one Au interstitial in FSG (SiOF) with 7% F, averaged over the lowest-energy site in each cell
functional: PBEsol on r2SCAN geometries
remark: not checked against measurements; the glass is a bond-switching model; inside a band
transition level above valence band (+2/+1): -0.98 eV

O vacancy with added 2 H near the interface of SiO2 on the polar faces of 4H-SiC, 0.7 Å into a-SiO2 from interface 2, SiO2/4H-SiC(000-1) (C face)
functional: HSE06 hybrid DFT
remark: one site in one model; not checked against measurements
binding energy (positive if bound) relative to 2 free H atoms (charge 0 before and after): 6.47 eV
binding energy (positive if bound) relative to 2 free H atoms (Fermi level at the VBM of 4H-SiC): 6.47 eV
binding energy (positive if bound) relative to 2 free H atoms (Fermi level at mid-gap of 4H-SiC): 6.47 eV
binding energy (positive if bound) relative to 2 free H atoms (Fermi level at the CBM of 4H-SiC): 6.47 eV

Ir(111) (clean), band of the Ir-O stretch of O bonded to Ir and Mo (mixed with the Mo-Cl stretch of Cl bonded to Ir and Mo; one mode per cell) at the reacting site after the step MoO2Cl2 → MoOCl2* + O*, A_cell = 1.0 nm²
functional: DFT (PBEsol)
remark: not checked against measurements; the product may have lower forms
infrared intensity (per cell, field normal to the surface): 0.1 km/mol

AlInP2 in P-4m2, interstitial oxygen atom
functional: DD-RSH-CAM
distance from the O atom to its nearest neighbour, P (charge 0): 1.58 Å
distance from the O atom to its nearest neighbour, Al (charge -2): 1.81 Å

one additional O atom incorporated in an amorphous ZrB2 matrix, one cell, deepest site, nearby atoms: Zr (2.15, 2.16, 2.16, 2.30, 2.49 Å)
functional: r2SCAN meta-GGA
remark: a most stable site has a host atom moved to another place, and a lower one may have been missed; a learned potential made the glass
Bader charge of O: -1.39 e
rough partial volume of O: 8.8 Å³
largest displacement of a host atom (one of B): 1.70 Å

the reaction Al(N(CH3)2)(Me-amd)* → Al(N(CH3)2)* + Me-amd* on Al-terminated NiAl(100), Me-amd: N,N'-dimethylacetamidinate
functional: optB88-vdW//rev-vdW-DF2
remark: the same calculation in rev-vdW-DF2 missed its lab check
activation barrier from the adsorbed reactant: 0.58 eV

HCHO* on Rh(111) at an EtCp precoverage of 1.9 nm⁻², lateral cell area: 1.57 nm²
functional: RPBE//rev-vdW-DF2
remark: the same calculation in rev-vdW-DF2 missed its lab check on clean surfaces; the clean surface's cell may differ in width
change in adsorption energy from the clean surface (positive if weaker): 0.25 eV

amorphous In2O3, In atom (with a share of the trapped electrons; neighbours O at 2.22, 2.23, 2.23 and 2.33 Å; nearest metal In at 3.33 Å; 3.0 Å from the defect) at interstitial H (charge -1; as a hydroxyl; nearest metals In at 2.5 Å, In at 2.6 Å, In at 2.8 Å, In at 2.9 Å and In at 3.0 Å)
functional: LAK on r2SCAN geometries
remark: such values missed their lab check, which had only other elements; a learned potential made the glass; it may ionize in a larger cell; metals trap two of the electrons, and in HSE06 such forms are almost never as stable as charge +1; includes a lasting rearrangement of the glass
quadrupole coupling C_Q of ¹¹⁵In: 151 MHz
field-gradient asymmetry η: 0.38